First-principles data

At the r2SCAN+rVV10 level, a surface O atom (bonded to Hf, and to Hf of the adsorbate; accepting an H bond from O; 0.2 Å above the adsorbate-free surface's top heavy atom) beside the adsorbed product of the step (O)2Hf(NMe2)2* + H2O → (O)2Hf(NMe2)(OH)* + HNMe2 (earlier: Hf(NMe2)4 binds at O-H and loses NMe2 as HNMe2, then the grafted group loses NMe2 as HNMe2 to another O-H) on hydroxyl-covered monoclinic HfO2(-111) with OH densities of 2.3 nm⁻² (terminal) and 2.3 nm⁻² (bridging) (coverage 0.76 per nm²) (remark: the product may have lower forms) shows a bond length O-Hf of 2.04 Å, a bond length O-Hf (to the adsorbate) of 1.92 Å and a hydrogen-bond length from H to its acceptor (accepted from O) of 2.00 Å.